{"formula": "amorphous InGaZnO4 of low density (4.75 g/cm³)", "case": "O atom (neighbours Ga at 1.88 Å (which has 4 O), In at 2.07 Å (5 O), Ga at 2.14 Å (5 O), In at 2.42 Å (4 O); 3.25 Å from the defect) at an O vacancy (charge +1; the missing O was bonded to 1 In, 1 Ga and 1 Zn; nearest metals Zn at 1.9 Å, In at 2.1 Å, Ga at 2.1 Å, Ga at 3.1 Å and Zn at 3.7 Å)", "xc": "r2SCAN", "remark": "not checked against measurements; a learned potential made the glass; this form is never the stable one in HSE06", "isotropic ¹⁷O hyperfine coupling [MHz]": -40.2, "principal ¹⁷O hyperfine value (smallest in size) [MHz]": -32.5, "principal ¹⁷O hyperfine value (middle in size) [MHz]": -32.7, "principal ¹⁷O hyperfine value (largest in size) [MHz]": -55.5}